DFT results

1. tetragonal In2PdRhTi2Zn2 (P-4m2): r²SCAN density of states within about 0.2 eV of the Fermi level 0.304 states/eV per atom
2. monoclinic N6Ti2Y3Zr (C2/m): GGA-PBEsol longitudinal speed of sound in a polycrystal 8.288 km/s, transverse speed of sound in a polycrystal 4.996 km/s, elastic Debye temperature 719.3 K
3. orthorhombic calcium metagermanate (Cmcm): HSE theoretical smallest direct gap 4.567 eV
4. cubic HfNb3P4 (Pm-3m): HSE bulk modulus 179 GPa